BaAl4 (I4/mmm), (001) surface, ending in Ba over Al by r2SCAN -> E_vac − E_F 1.94 eV
HgZnS2 (P-4m2), Ni on Zn's site, in the growth that favours it most by r²SCAN with HSE06 band edges (remark: further charges may be stable) -> ΔH_f (E_F = E_VBM + E_g/2) 0.37 eV
Hf4NbC5 (R-3m, rhombohedral) by r2SCAN -> average volume per atom 12.2 Å³/atom
ScRh6P4(10-10) surface (P-6, hexagonal), half a plane of Rh termination above Rh and P by r2SCAN -> mean surface excess energy per unit area 1.55 J/m2, half the trace of the mean surface stress tensor (tensile positive) 0.5 N/m
LaYZn2As2O2 (P4mm), Zr on Y's site by HSE06 -> (0/+) donor level above the valence band 1.27 eV, (0/+) donor level below the conduction band 0.31 eV
stannite-type CuZn2GaS4, iron substituting for zinc by r²SCAN with HSE06 band edges (remark: further charges may be stable) -> zero-phonon energy for electron capture at a centre of charge +1 1.90 eV, Franck–Condon relaxation energy on electron trapping by the +1 charge state 0.16 eV, photoluminescence peak energy for radiative recombination of a conduction-band electron with the defect in charge state +1 1.74 eV, emission bandwidth at 300 K for electron capture by a center of charge +1 0.21 eV
PuI4 (P-1, triclinic) by HSE06 -> theoretical electronic band gap of a single layer 0.50 eV
Na8GeAs4 (Fd-3m), As vacancy by r²SCAN with HSE06 band edges -> number of unpaired spins in charge state +2 1, number of unpaired spins in charge state +1 0.00